{"compound": "KReO2F4", "space_group": "P-421m, no. 113", "method": "r2SCAN+rVV10", "nearest-neighbour Re–O distance [Å]": 1.68, "nearest-neighbour Re–F distance [Å]": 1.87, "nearest-neighbour K–F distance [Å]": 2.55}
{"compound": "Sc5S7 (101) surface", "space_group": "C2/m, no. 12", "system": "S-terminated, with S, S and Sc beneath", "method": "DFT-r2SCAN", "azimuthally averaged tensile surface stress [N/m]": 1.3}
{"compound": "NiAs-type CoSb", "space_group": "P63/mmc, no. 194", "system": "neutral missing Co atom, Co-rich", "method": "DFT-r2SCAN", "unrelaxed defect formation energy [eV]": 0.30, "change in total magnetic moment [Bohr magnetons]": 0.2}
{"compound": "BaSbO(BO3)", "space_group": "Pnma, no. 62", "system": "Te substitutional on Sb", "method": "r2SCAN with HSE06 band edges", "E_ZPL (electron capture, initial charge 0) [eV]": 2.47, "Franck-Condon shift dFC for capture of an electron by a center of charge 0 [eV]": 1.38, "average phonon energy for electron capture in charge state 0 [meV]": 48, "lower limit of the Huang-Rhys parameter for electron capture at q = 0": 28.4, "classical barrier height Eb for radiationless electron capture at defect charge 0 [eV]": 0.22, "vertical emission energy for radiative electron capture by the 0 state [eV]": 1.09}
{"compound": "Ba8PtAu2 (001) surface", "space_group": "C2/m, no. 12", "system": "Au-terminated, with 4 Ba beneath", "method": "DFT-r2SCAN", "work function Φ [eV]": 2.46}
{"compound": "Ca6SnO8", "space_group": "Fm-3m, no. 225", "system": "O interstitial, in the growth that favours it most", "method": "r2SCAN with HSE06 band edges", "E_form (EF at midgap) [eV]": 2.08}
{"compound": "Ag2Ga2Te3Se", "space_group": "C2, no. 5", "system": "Tb substitutional on Ag", "method": "r2SCAN+rVV10 with HSE06 band edges", "remark": "further charges may be stable", "zero-phonon line for hole capture in charge state 0 [eV]": 0.94, "lattice reorganization energy λ (h⁺ capture, initial q = 0) [eV]": 0.22, "average phonon energy for hole capture in charge state 0 [meV]": 13, "lower limit of the Huang-Rhys parameter for hole capture at q = 0": 16.4, "classical nonradiative hole-trapping barrier (defect charge 0 before capture) [eV]": 0.60, "peak emission energy Eem for hole capture at charge 0 (if radiative) [eV]": 0.72}
{"compound": "Cu2GaAlO4", "space_group": "P-3m1", "system": "Ga vacancy", "method": "r2SCAN with HSE06 band edges", "remark": "further charges may be stable", "unpaired electron number in the q = -2 state": 1, "unpaired electron number in the q = -3 state": 0.00}
{"compound": "CsCl-type CsI (211) surface", "space_group": "Pm-3m, no. 221", "system": "CsI-terminated, with CsI beneath", "method": "r2SCAN+rVV10", "specific surface energy [J m⁻²]": 0.23}
{"compound": "Ba6TeSe2S3 (11-2) surface", "space_group": "C2/m, no. 12", "system": "Ba-terminated, with Ba4TeSe2S3 beneath", "method": "r2SCAN+rVV10", "azimuthally averaged tensile surface stress [N/m]": 0.7}
{"compound": "CeIr2Si (103) surface", "space_group": "I41/amd, no. 141", "system": "Ce-terminated, with Ir, Ce and Si beneath", "method": "DFT-r2SCAN", "site-projected magnetic moment of the outermost Ce atoms [Bohr magnetons]": 0.98}
{"compound": "Al2O3", "system": "interstitial He (He_i) diffusion, θ-phase, neutral", "method": "DFT-HSE06", "remark": "this method missed its lab check", "[0 1 0] migration barrier [eV]": 0.81}